DD-PBE0 on HSE06 geometries gives a substitutional rhenium impurity at the aluminum site in corundum (Al$_{2}$O$_{3}$) (charge +2, spin 1, about C1 symmetry, nucleus: O with 3 Al at 1.91 to 2.10 Å and 1 Re at 1.99 Å, 1.99 Å from the atom with the most spin) a ¹⁷O isotropic hyperfine coupling constant of -1.96 MHz, an electron–nuclear dipolar coupling constant T for ¹⁷O (A∥ = A$_{iso}$ + 2T) of -3.66 MHz, an e²qQ/h for ¹⁷O of 3.42 MHz and a net spin within the atom's Voronoi cell of 0.048 electrons.
HSE06 gives a substitutional tantalum impurity at the hafnium site in HfO$_{2}$ (Pca2$_{1}$, No. 29) (charge -2, spin 1/2, about C1 symmetry, nucleus: O with 1 Ta at 2.06 Å and 2 Hf at 2.12 to 2.13 Å, 2.06 Å from the atom with the most spin) (remark: this charge is never the stable one; the electron may be partly the host's own) a ¹⁷O isotropic hyperfine coupling constant of -0.23 MHz, an electron–nuclear dipolar coupling constant T for ¹⁷O (A∥ = A$_{iso}$ + 2T) of -4.20 MHz, an e²qQ/h for ¹⁷O of 2.35 MHz, a η of 0.43, a net spin within the atom's Voronoi cell of 0.042 electrons and a p-orbital spin population in the atom's PAW sphere of 0.011 electrons.